Formula & Space group & Case & Theory & Remark & ΔH$_{f}$ [eV per atom] & expt. \\
\hline
skippenite (Bi2Se2Te) & R-3m & sheet, 1 layer & PBEsol+D3 & doubtful: it includes the strain energy of another functional's geometry & -0.20 & - \\
rhombohedral AgLaO$_{2}$ & R$\bar{3}$m, No. 166 & - & PBE & - & -2.20 & - \\
FePb2TaO6 & Fm-3m & - & PBE & - & -1.75 & - \\
L10 AuAg & P4/mmm & - & MACE-MPA-0 (machine-learned potential) & - & -0.06 & Ag0.5Au0.5 (alloy, Fm-3m): formation enthalpy -0.95 kcal/mol (solid solution) \\
LuNbO4 & P21 & - & PBE & - & -3.16 & - \\
trigonal C$_{2}$GeSi$_{2}$Sn & P3m1, No. 156 & - & PBE+D3(BJ) & doubtful: it includes the strain energy of another functional's geometry & 0.45 & - \\
In2BrI & Amm2 & - & LDA & - & -0.81 & - \\
monoclinic AlAs$_{2}$Br$_{2}$Nb & Pm, No. 6 & - & WC & doubtful: it includes the strain energy of another functional's geometry & -0.44 & - \\
monoclinic As$_{4}$In$_{6}$PSb & Cm, No. 8 & - & BLYP+D3(BJ) & - & -0.19 & - \\
rhombohedral In$_{5}$P$_{3}$Sb$_{2}$ & R3m, No. 160 & - & PET-OMAD-S (machine-learned potential) & - & -0.10 & - \\
Ti$_{2}$NCl & No. 164 & - & PBEsol & - & -1.42 & - \\
Sr$_{2}$Ca$_{2}$AsPBr$_{2}$ & No. 139 & - & PET-OMAD-S+D3(BJ) (machine-learned potential) & - & -1.64 & - \\
orthorhombic O$_{3}$Y$_{2}$ & Pbcn, No. 60 & - & MACE-MPA-0 (machine-learned potential) & - & -3.64 & O3Y2 (Ia-3): formation enthalpy -1905.3 kJ/mol (298 K) \\
As$_{5}$Ge$_{6}$P & - & free-standing 2D crystal & MACE-MPA-0+D3(BJ) (machine-learned potential) & - & 0.10 & - \\
orthorhombic PdSe$_{5}$Ta$_{2}$ & Cmcm, No. 63 & - & PBE+D3(BJ) & - & -0.67 & - \\
trigonal C$_{2}$PbSi & P3m1, No. 156 & - & PBE & - & 0.84 & - \\
monoclinic C$_{5}$GePbSi$_{5}$ & Cm, No. 8 & - & PET-MAD-S 1.6 (machine-learned potential) & - & 0.37 & - \\
rhombohedral NaS$_{2}$Y & R$\bar{3}$m, No. 166 & - & SevenNet-l3i5 (machine-learned potential) & - & -1.86 & - \\
orthorhombic GeSSc$_{2}$Te$_{3}$ & Imm2, No. 44 & - & LDA & - & -0.94 & - \\
orthorhombic MnP$_{2}$Ru & Pmc2$_{1}$, No. 26 & - & PBE & - & -0.60 & - \\
monoclinic GeMgO$_{3}$ & C2/m, No. 12 & - & RPBE & - & -1.92 & GeMgO3 (phase not stated): formation enthalpy -1208.3 kJ/mol (298 K) \\
orthorhombic Ge$_{4}$Si$_{4}$Ta$_{2}$TiW & C222, No. 21 & - & PBEsol & - & -0.36 & - \\
monoclinic BeCd$_{4}$Se$_{2}$Te$_{3}$ & Cm, No. 8 & - & rSCAN & doubtful: it includes the strain energy of another functional's geometry & -0.60 & - \\
hexagonal BNi$_{3}$Si$_{2}$Ti$_{3}$ & P$\bar{6}$2m, No. 189 & - & PBEsol & - & -0.47 & - \\
tetragonal AsGa$_{3}$N$_{2}$ & I$\bar{4}$m2, No. 119 & - & PBEsol & - & -0.25 & - \\
orthorhombic Ge$_{2}$IN & Pmn2$_{1}$, No. 31 & - & PBE & doubtful: it includes the strain energy of another functional's geometry & 0.12 & - \\
monoclinic S$_{2}$Zr & P2$_{1}$/c, No. 14 & - & AM05 & doubtful: it includes the strain energy of another functional's geometry & -1.57 & S2Zr (hexagonal, P-3m1): formation enthalpy -577.4 kJ/mol (298 K) \\
monoclinic NiPdSi$_{2}$ & P2$_{1}$, No. 4 & - & PBE & doubtful: it includes the strain energy of another functional's geometry & -0.28 & - \\
GeMgO$_{4}$Sn$_{2}$ & - & free-standing 2D crystal & MACE-MPA-0 (machine-learned potential) & - & -1.54 & - \\
alpha-GaLiO$_{2}$ & - & - & PBE & doubtful: it includes the strain energy of another functional's geometry & -1.96 & - \\
rhombohedral BiNaO$_{6}$Sn$_{2}$ & R3, No. 146 & - & PBE & doubtful: it includes the strain energy of another functional's geometry & -1.41 & - \\
rhombohedral BHfNTi & R3m, No. 160 & - & LDA & doubtful: it includes the strain energy of another functional's geometry & -1.32 & - \\